{"formula": "ordered GaSe0.75S0.25", "case": "neutral Se-on-Ga antisite (site 4 of 4) in a sheet, 32-atom supercell", "xc": "HSE06@PBE", "remark": "doubtful", "E_vac − E_CBM [eV]": 5.18}
{"formula": "ordered Sc0.25Al0.75N", "sg": "P-43m, No. 215", "xc": "GGA-PBEsol", "highest phonon frequency at q = 0 for the cell used in the calculation [cm-1]": 708.2, "mixing energy relative to AlN and ScN in the F-43m structure [meV/atom]": 79.40}